First-principles data

SiC [F-43m], interstitial B at the C core of the Lomer edge dislocation, Burgers vector 1/2⟨110⟩, line along ⟨110⟩, glide plane (001), core structure: 5/7 ring, one defect per 12.3 Å of line / r2SCAN meta-GGA (remark: this method missed its lab check in Si; the crystal between the cell's cores is strongly sheared) / E_b to the dislocation (E_b > 0 attractive), E_F − E_VBM = 0.34 eV: 2.42 eV / E_b to the dislocation (E_b > 0 attractive), E_F − E_VBM = 1.66 eV: 3.83 eV
AbC/AbC-stacked ZrSSe over ZrSe2 (Se, Zr and S planes from the bottom up), sites lettered from the bottom, anions in capitals, strained to a common lattice / HSE06-D3(BJ) on r2SCAN+rVV10 geometries (remark: not checked against measurements) / electrostatic potential difference (vacuum above minus vacuum below): 77.2 mV
amorphous In-Zn-O with In:Zn = 1:5, O atom (bonded to 1 In and 2 Zn; to 1 In and 3 Zn without the defect; 2.71 Å from the defect) at an O vacancy holding two H (charge 0; as two H on metals; the missing O was bonded to 4 Zn; nearest metals Zn at 1.7 Å, Zn at 2.0 Å, Zn at 2.1 Å, Zn at 2.6 Å and In at 3.1 Å) / r2SCAN meta-GGA (remark: such values missed their lab check; a learned potential made the glass) / nuclear quadrupole coupling constant C_Q of ¹⁷O: 4.26 MHz / asymmetry η_Q of the quadrupole coupling tensor: 0.36
amorphous In-Ga-Zn oxide (In:Ga:Zn = 1:4:1), In atom (bonded to 6 O; 2.92 Å from the defect) at an O vacancy with one H 2.6 Å away (charge -1; as H on metal; the missing O was bonded to 1 In and 2 Ga; the metals nearest to the vacant site are Ga at 1.4 Å, In at 1.9 Å, Ga at 2.1 Å, Zn at 3.1 Å and Ga at 3.4 Å) / r2SCAN meta-GGA (remark: not checked against measurements; a learned potential made the glass; metals trap two of the electrons, and in HSE06 such forms are almost never as stable as charge +1; without the cell's charged background, about 0.2 eV higher per unit of positive charge; with the core hole its sign may differ) / In 1s BE shift (initial state only) vs. mean In BE of the defect-free film: 0.04 eV / initial-state indium 1s core-electron binding energy minus that of the same atom without the defect: 0.15 eV
N_O point defect close to the interface of amorphous SiO2 on amorphous InGaZnO4, 2.5 Å into the amorphous InGaZnO4 from interface 1, at a site bonded to 1 Ga + 1 In + 1 Zn, Fermi level at the VBM of amorphous InGaZnO4, against N2 molecules and O2 molecules / HISS (remark: one site in one model; a nearby site is lower; a lower state of another sort isn't counted; includes a wider rearrangement of the stack; not converged with the cell's size; an unsure charge correction; not checked against measurements) / formation energy, charge state +4: -4.07 eV
wurtzite GaN [P63mc], P on N's site next to P on N's site, charge 0, Cs symmetry / RPBE at r2SCAN's lattice / average P–Ga bond length over 4 bonds to the defect P: 2.198 Å
Ta on Ru's site in amorphous Ru80P20, mean over sites / RPBE on r2SCAN geometries (remark: not checked against measurements; a learned potential made the glass) / formation energy of the substitutional atom, bulk Ta and Ru references: -1.24 eV
Si(100)-(2×1) slab fully F-capped at the dimers, one F per dimer atom, etch step (*Si)2(*SiF)SiF + F(g) → (*Si)2SiF2 + *SiF• (F• breaking the Si-Si dimer bond), 1.18 nm² cell / rev-vdW-DF2//r2SCAN+rVV10 (remark: not checked against measurements) / reaction energy from the separated reactants to the product: -4.14 eV